r2SCAN meta-GGA gives Zr₆C₂ON₃ [No. 12] an electrons per atom (filled shells, N 2p) of 4.1 and a band centre from the Fermi level (filled shells, N 2p) of -5.14 eV. r2SCAN meta-GGA predicts that Sc3Cu3Sb4 [I-43d] has an electrons per atom (filled shells, Sc 3d) of 1.9, a band centre from the valence band top (filled shells, Sc 3d) of -2.19 eV, an electrons per atom (filled shells, Cu 3d) of 9.7, a band centre from the valence band top (filled shells, Cu 3d) of -3.80 eV, an electrons per atom (filled shells, Sb 5s) of 1.7 and a band centre from the valence band top (filled shells, Sb 5s) of -9.63 eV.